Formula; System; Theory; Remark; Result
GaN; gallium-site rhodium, charge 0, spin 1, about C3v symmetry, nucleus: Ga with 4 N at 1.94 to 1.96 Å, 3.15 Å from the atom with the most spin, mean of 3 alike; HSE06; -; "e²qQ/h for ⁶⁹Ga -3.18 MHz; asymmetry parameter of the electric-field-gradient (EFG) tensor 0.72; net unpaired spin inside the atomic Voronoi polyhedron 0.000 electrons; l = 0 projected spin population in the atom's PAW sphere -0.001 electrons; p contribution to the site's PAW-sphere spin magnetisation -0.002 electrons; d contribution to the site's PAW-sphere spin magnetisation 0.002 electrons"
β-Ga₂O₃; gallium-site germanium adjacent to gallium-site magnesium, charge +1, spin 1/2, on the Ga site with 4 O at a mean 1.84 Å and the Ga site with 6 O at a mean 2.00 Å, about C1 symmetry, nucleus: Ga with 4 O at 1.82 to 1.91 Å, 3.27 Å from the atom with the most spin; PBEsol on HSE06 geometries; the sign means little, as η is near 1; e²qQ/h for ⁶⁹Ga 23.5 MHz